Calculated properties

Q: What does HSE06 on r2SCAN geometries give for an In atom (with a share of the trapped electrons; neighbours O at 2.17, 2.23, 2.35 and 2.37 Å; nearest metal Ga at 2.71 Å; 1.99 Å from the defect) at an O vacancy (charge 0; the missing O was bonded to 1 In and 2 Ga; nearest metals Ga at 1.7 Å, In at 2.0 Å, Ga at 2.1 Å, Ga at 3.0 Å and Zn at 3.3 Å) in amorphous InGaZnO4 (cooled at 270 K/ps) (remark: such values missed their lab check, which had only other elements; a learned potential made the glass)?
A: The C_Q (e²qQ/h) of ¹¹⁵In is 267 MHz and the quadrupole asymmetry parameter η is 0.34.